DFT results

r²SCAN+rVV10 run on monoclinic C₁₇H₁₂FNO₃ in P2₁, No. 4 finished: average partial charge on carbon by Bader partitioning = 0.28 e, average partial charge on hydrogen by Bader partitioning = 0.07 e, average partial charge on oxygen by Bader partitioning = -1.20 e, average partial charge on nitrogen by Bader partitioning = -1.28 e, average partial charge on fluorine by Bader partitioning = -0.70 e
DFT (r2SCAN) run on tetragonal MnRhPdIn in I4̄m2, No. 119 finished: average partial charge on manganese by Bader partitioning = 0.84 e, average partial charge on rhodium by Bader partitioning = -0.78 e, average partial charge on palladium by Bader partitioning = -0.66 e, average partial charge on indium by Bader partitioning = 0.60 e
DFT (r2SCAN) run on monoclinic Pt₅P₂ in C2/c, No. 15 finished: average partial charge on platinum by Bader partitioning = -0.16 e, average partial charge on phosphorus by Bader partitioning = 0.40 e
DFT (r2SCAN) run on BaCN2 in Pnma finished: average partial charge on barium by Bader partitioning = 1.61 e, average partial charge on carbon by Bader partitioning = 1.64 e, average partial charge on nitrogen by Bader partitioning = -1.62 e
DFT (r2SCAN) run on monoclinic LaRuH₅ in P2₁/m, No. 11 finished: average partial charge on lanthanum by Bader partitioning = 1.85 e, average partial charge on ruthenium by Bader partitioning = 0.20 e, average partial charge on hydrogen by Bader partitioning = -0.41 e
r²SCAN+U run on monoclinic TlCoInF₆ in C2/m, No. 12 finished: average partial charge on thallium by Bader partitioning = 0.90 e, average partial charge on cobalt by Bader partitioning = 1.56 e, average partial charge on indium by Bader partitioning = 2.20 e, average partial charge on fluorine by Bader partitioning = -0.78 e
DFT (r2SCAN) run on rhombohedral Sc₄Rh₂CuGa in R3̄m, No. 166 finished: average partial charge on scandium by Bader partitioning = 1.54 e, average partial charge on rhodium by Bader partitioning = -1.95 e, average partial charge on copper by Bader partitioning = -1.08 e, average partial charge on gallium by Bader partitioning = -1.15 e
r²SCAN+rVV10 run on Ni2RhTe6 in P-31m finished: average partial charge on nickel by Bader partitioning = 0.07 e, average partial charge on rhodium by Bader partitioning = -0.23 e, average partial charge on tellurium by Bader partitioning = 0.01 e
DFT (r2SCAN) run on orthorhombic GdNi₂Hg in Pmma, No. 51 finished: average partial charge on gadolinium by Bader partitioning = 1.51 e, average partial charge on nickel by Bader partitioning = -0.36 e, average partial charge on mercury by Bader partitioning = -0.80 e
DFT (r2SCAN) run on monoclinic Cu₂AuZn₂ in C2/m, No. 12 finished: average partial charge on copper by Bader partitioning = 0.03 e, average partial charge on gold by Bader partitioning = -0.78 e, average partial charge on zinc by Bader partitioning = 0.35 e
DFT (r2SCAN) run on Ti2BiS in R3m finished: average partial charge on titanium by Bader partitioning = 1.34 e, average partial charge on bismuth by Bader partitioning = -0.94 e, average partial charge on sulfur by Bader partitioning = -1.74 e
r²SCAN+rVV10 run on rhombohedral Ra₃MnThS₆ in R3̄c, No. 167 finished: average partial charge on radium by Bader partitioning = 1.52 e, average partial charge on manganese by Bader partitioning = 1.24 e, average partial charge on thorium by Bader partitioning = 2.30 e, average partial charge on sulfur by Bader partitioning = -1.35 e